Computed values

Formula, Symmetry, Case, Theory, Total magnetic moment per cell [μ_B], Maximum site-projected spin moment [μ_B]
ordered Ga0.6Al0.4As, R3m, "neutral Ga antisite on the As site (Ga_As) (site 1 of 5), 40-atom cell", LDA, 0.009, 0.001